Calculated properties

crystal  space group  functional  remark  result
hexagonal Sm3WO9B  P63  HSE06  4f levels left out  calculated band gap 4.89 eV
Mo3SeCl7  P3m1  r2SCAN+U+rVV10  -  electron mass (in the ab plane) 1.4 m_e; electron mass (along c) 24 m_e
trigonal Pd2YSrP2  P-3m1  r2SCAN  -  mean Bader charge (Sr) 1.43 e; mean Bader charge (Y) 1.87 e; mean Bader charge (Pd) -0.63 e; mean Bader charge (P) -1.02 e
orthorhombic Pt3GeBi2  Cmcm  r2SCAN  -  resistivity times mean free path along worst axis 19.4 ×10⁻¹⁶ Ω m²
monoclinic Mg(HSO4)2·H2O  P21/c  r2SCAN+rVV10  -  nearest neighbours (H–O) 0.97 Å; nearest neighbours (S–O) 1.45 Å; nearest neighbours (Mg–O) 2.04 Å
Tl3AgS2  C2/m  r2SCAN+rVV10  -  volume 27.3 Å³/atom
monoclinic NdLa2Rb3S6  C2/m  r2SCAN+rVV10  -  electrons per atom (filled shells, Rb 4p) 6.0; band centre from the valence band top (filled shells, Rb 4p) -9.78 eV; electrons per atom (filled shells, La 5d) 1.7; electrons per atom (filled shells, La 4f) 0.2; band centre from the valence band top (filled shells, La 4f) -0.57 eV; electrons per atom (filled shells, Nd 5d) 1.8
monoclinic Au3Pd4Mg2  C2/m  r2SCAN  -  plasma frequency 5.24 eV; rms Fermi velocity 7.90 ×10⁵ m/s; resistivity times mean free path 14.8 ×10⁻¹⁶ Ω m²; lowest plasma frequency 4.49 eV; highest plasma frequency 6.26 eV; resistivity times mean free path along best axis 11.0 ×10⁻¹⁶ Ω m²
trigonal Al2YbSi2  P-3m1  r2SCAN  -  shear modulus 47.2 GPa; Young's modulus 116 GPa; Poisson ratio 0.23; density 4.68 g/cm³; hydrostatic bulk modulus 68.9 GPa; universal anisotropy index 0.25
monoclinic Cu2Mg3As3O12  C2/c  r2SCAN shifted to the HSE06 gap  -  refractive index at long wavelengths 1.75; electronic permittivity 3.06; refractive index at 589 nm 1.78; birefringence at long wavelengths 0.060; birefringence at 589 nm 0.070; onset of direct absorption at 1 per μm 3.06 eV
La4As3O4  Amm2  r2SCAN  -  electrons per atom (filled shells, La 5d) 1.3; band centre from the Fermi level (filled shells, La 5d) -3.52 eV; electrons per atom (filled shells, La 4f) 0.2; band centre from the Fermi level (filled shells, La 4f) -2.74 eV; electrons per atom (filled shells, As 4s) 1.6; band centre from the Fermi level (filled shells, As 4s) -10.16 eV
orthorhombic CoFeY  Imma  r2SCAN  -  quadrupole coupling size (Co) 38.0 MHz; highest NQR line (Co) 7.60 MHz
tetragonal ordered CaZn2Ga0.5Al1.5  P-4m2  r2SCAN  -  quadrupole coupling size (Ga) 10.8 MHz; highest NQR line (Ga) 5.42 MHz
triclinic C28H8F10S4  P-1  r2SCAN+rVV10  -  mean Bader basin volume (C) 9.5 Å³; mean Bader basin volume (H) 6.1 Å³; mean Bader basin volume (S) 24.2 Å³; mean Bader basin volume (F) 15.1 Å³
orthorhombic BiSr4SbO  Cmcm  r2SCAN shifted to the HSE06 gap + spin-orbit coupling  -  calculated onset above band gap 0.31 eV; onset of direct absorption at 10 per μm 2.18 eV; direct absorption at 589 nm 8.6 per μm; efficiency of an ideal solar cell 0.5 μm thick by direct absorption 24.8 %
tetragonal SnRh6Hf  P4/mmm  r2SCAN  -  elastic constant (C11) 326 GPa; elastic constant (C12) 183 GPa; elastic constant (C13) 185 GPa; elastic constant (C33) 318 GPa; elastic constant (C44) 144 GPa; elastic constant (C66) 142 GPa
tetragonal LaTlCs2O4  I-4  r2SCAN+rVV10  -  field gradient Vzz (O) 8.97 ×10²¹ V/m²; field gradient's asymmetry (O) 0.31; quadrupole coupling size (O) 5.55 MHz; highest NQR line (O) 1.64 MHz
YAu2Ga2  I4/mmm  r2SCAN  -  interband ε2 (3 eV) 11; interband ε2 (5 eV) 8.5
Rb2KMnH6  Fm-3m  HSE06  -  calculated band gap 2.26 eV
MgZn2MoN4  I-42m  r2SCAN  -  gap slope with pressure 4.5 meV/GPa; calculated gap slope with log volume -0.67 eV; calculated least direct gap slope with log volume -0.67 eV; hydrostatic bulk modulus 150 GPa
Li2Mn3GaO8  C2/m  r2SCAN+U  -  electron density of states mass 1.8 m_e; effective density of conduction states at 300 K 6.3e+19 per cm³; distance to the next conduction band of its spin 0.11 eV; hole mass 2.5 m_e; hole density of states mass 4.1 m_e; effective density of valence states at 300 K 2.1e+20 per cm³
tetragonal Ir4Ca2Ge3As  P-4m2  r2SCAN  -  permittivity at 633 nm (ε1) -5.9; permittivity at 633 nm (ε2) 18
Ho3CuSnS7  P63  r2SCAN  -  hole mass (in the ab plane) 1.0 m_e; hole mass (along c) 2.7 m_e
monoclinic YSrBO4  P21/m  r2SCAN  -  mean electron mass 1.10 m_e
monoclinic TlPtH4  C2/c  r2SCAN  -  energy of formation 0.01 eV/atom
tetragonal Sn2Rb3I5Cl2  I4/mmm  r2SCAN+rVV10  -  energy above hull 98 meV/atom; cohesive energy 2.85 eV/atom; density 3.67 g/cm³; formation energy with spin-orbit coupling -1.228 eV/atom
BaMnRhO6  P312  r2SCAN  -  quadrupole coupling size (O) 3.27 MHz; highest NQR line (O) 0.917 MHz
trigonal Pt2YCaP2  P-3m1  r2SCAN  -  nearest neighbours (Pt–P) 2.36 Å; nearest neighbours (Y–Pt) 3.05 Å; nearest neighbours (Ca–P) 3.13 Å
tetragonal Fr2HF4  P4/mmm  r2SCAN  -  electron density of states mass 30 m_e; effective density of conduction states at 300 K 4.2e+21 per cm³; distance to the next conduction band of its spin 4.19 eV; hole mass 29 m_e; hole density of states mass 14 m_e; effective density of valence states at 300 K 1.3e+21 per cm³
monoclinic PuCu2Ra2S5  C2/m  r2SCAN+rVV10  -  mean Bader charge (Ra) 1.51 e; mean Bader charge (Cu) 0.48 e; mean Bader charge (Pu) 1.87 e; mean Bader charge (S) -1.17 e
tetragonal Mo4W5Ta  P4/mmm  r2SCAN  -  shear modulus 137 GPa; Young's modulus 355 GPa; Poisson ratio 0.30; density 15.4 g/cm³; hydrostatic bulk modulus 290 GPa; universal anisotropy index 0.10
tetragonal Rh4La2Sb3Te  P-4m2  r2SCAN  -  density 8.93 g/cm³